Computed values

amorphous HfO2 with 6.7 OH/nm², bis(ethylcyclopentadienyl)ruthenium adsorbed on a full inhibitor layer of acetic acid (bound by AcOH + OH* → C2H3O2* + H2O; 6.7 per nm²), less one molecule per cell,, slab cell with a surface area of 1.19 nm² | transition-state theory on r2SCAN+rVV10 (remark: not checked against measurements; one patch of a glass that a learned potential made; with estimated vibrations) | k_B T² d ln k_des/dT for molecular desorption at 250 °C 0.57 eV | base-10 logarithm of the Arrhenius A factor for non-dissociative desorption in s⁻¹ at 250 °C 18.2 | lg(k_des/s⁻¹), molecular desorption, T = 150 °C 11.4 | lg(k_des/s⁻¹), molecular desorption, T = 250 °C 12.7
bare tungsten(110), MoOF4 adsorbed on a full inhibitor layer of aniline (bound by aniline → C6H6N* + ½ H2; 2.0 per nm²), less one molecule per cell,, slab cell with a surface area of 1.48 nm² | transition-state theory on rev-vdW-DF2//r2SCAN+rVV10 (remark: not checked against measurements; with estimated vibrations) | k_B T² d ln k_des/dT for molecular desorption at 400 °C 4.06 eV | lg(k_des/s⁻¹), molecular desorption, T = 250 °C -20.7 | lg(k_des/s⁻¹), molecular desorption, T = 400 °C -11.9 | lg(k_des/s⁻¹), molecular desorption, T = 550 °C -6.4
amorphous SiO2 with 4.1 OH/nm², bis(cyclopentadienyl)dihydridomolybdenum adsorbed on a full inhibitor layer of (dimethylamino)trimethylsilane (bound by SiMe3(NMe2) + H* → SiC3H9* + C2H7N; 2.8 per nm²), less one molecule per cell,, slab cell with a surface area of 1.45 nm² | transition-state theory on ωB97M-V//r2SCAN+rVV10 (remark: not checked against measurements; one patch of a glass that a learned potential made; the slab has a lower form; with estimated vibrations) | k_B T² d ln k_des/dT for molecular desorption at 250 °C 0.68 eV | lg(k_des/s⁻¹), molecular desorption, T = 150 °C 8.9 | lg(k_des/s⁻¹), molecular desorption, T = 250 °C 10.5 | lg(k_des/s⁻¹), molecular desorption, T = 350 °C 11.5
a-Si3N4 slab terminated by NH2 (4.3 nm⁻²) and NH (4.3 nm⁻²), 1-hexyne adsorbed, slab cell with a surface area of 1.16 nm² | transition-state theory on HSE06-D3(BJ)//r2SCAN+rVV10 (remark: not checked against measurements; one patch of a glass that a learned potential made; the slab has a lower form) | k_B T² d ln k_des/dT for molecular desorption at 250 °C 0.77 eV | lg(k_des/s⁻¹), molecular desorption, T = 150 °C 8.0 | lg(k_des/s⁻¹), molecular desorption, T = 250 °C 9.8 | lg(k_des/s⁻¹), molecular desorption, T = 350 °C 11.0 | lg(k_des/s⁻¹), molecular desorption, T = 450 °C 11.8
bare (100) face of TiN, tricarbonyl(trimethylenemethane)ruthenium adsorbed on a full inhibitor layer of ethanethiol (bound by EtSH → C2H5S* + ½ H2; 5.0 per nm²), less one molecule per cell,, slab cell with a surface area of 1.78 nm² | transition-state theory on optB88-vdW//r2SCAN+rVV10 (remark: not checked against measurements; with estimated vibrations) | k_B T² d ln k_des/dT for molecular desorption at 250 °C 1.17 eV | lg(k_des/s⁻¹), molecular desorption, T = 150 °C 5.4 | lg(k_des/s⁻¹), molecular desorption, T = 250 °C 8.1 | lg(k_des/s⁻¹), molecular desorption, T = 350 °C 9.9
bare Mo(110), bis(ethylbenzene)molybdenum adsorbed on a full inhibitor layer of (dimethylamino)trimethylsilane (bound by SiMe3(NMe2) → SiC5H14N* + ½ H2; 2.0 per nm²), 1.54 nm² cell | transition-state theory on optB88-vdW//r2SCAN+rVV10 (remark: not checked against measurements; a structure isn't fully relaxed; with estimated vibrations) | k_B T² d ln k_des/dT for molecular desorption at 250 °C 0.83 eV | lg(k_des/s⁻¹), molecular desorption, T = 150 °C 8.5 | lg(k_des/s⁻¹), molecular desorption, T = 250 °C 10.5 | lg(k_des/s⁻¹), molecular desorption, T = 350 °C 11.7
bare Ru(0001), trimethylaluminium adsorbed on a full inhibitor layer of butanethiol (bound by BuSH → C4H9S* + ½ H2; 5.7 per nm²), 1.57 nm² cell | transition-state theory on r2SCAN+rVV10 (remark: not checked against measurements; with estimated vibrations) | k_B T² d ln k_des/dT for molecular desorption at 250 °C 0.34 eV | base-10 logarithm of the Arrhenius A factor for non-dissociative desorption in s⁻¹ at 250 °C 15.9 | lg(k_des/s⁻¹), molecular desorption, T = 150 °C 11.9 | lg(k_des/s⁻¹), molecular desorption, T = 250 °C 12.7
bare amorphous Al2O3, MoCl5 adsorbed on a full inhibitor layer of (dimethylamino)trimethylsilane (bound by SiMe3(NMe2) → SiC4H12N* + CH3*; 0.9 per nm²), 1.11 nm² cell | transition-state theory on HSE06-D3(BJ)//r2SCAN+rVV10 (remark: not checked against measurements; one patch of a glass that a learned potential made; with estimated vibrations) | k_B T² d ln k_des/dT for molecular desorption at 400 °C 1.51 eV | lg(k_des/s⁻¹), molecular desorption, T = 250 °C 3.4 | lg(k_des/s⁻¹), molecular desorption, T = 400 °C 6.7 | lg(k_des/s⁻¹), molecular desorption, T = 550 °C 8.7
amorphous TiO2 with 4.1 OH per nm², bis(ethylcyclopentadienyl)ruthenium adsorbed on a full inhibitor layer of (dimethylamino)trimethylsilane (bound by SiMe3(NMe2) + H* → SiC3H9* + C2H7N; 3.4 per nm²), 1.46 nm² cell | transition-state theory on optB88-vdW//r2SCAN+rVV10 (remark: not checked against measurements; one patch of a glass that a learned potential made; with estimated vibrations) | k_B T² d ln k_des/dT for molecular desorption at 250 °C 0.86 eV | lg(k_des/s⁻¹), molecular desorption, T = 150 °C 8.0 | lg(k_des/s⁻¹), molecular desorption, T = 250 °C 10.0 | lg(k_des/s⁻¹), molecular desorption, T = 350 °C 11.3